Calculated properties

pyrite-type palladium diselenide, gold substituting for palladium, 1 out of 8 by r²SCAN => lattice parameter a 6.270 Å, average bond length at the dopant site (6 nearest neighbors) 2.730 Å, per-atom volume change ΔV/V0 1.614 %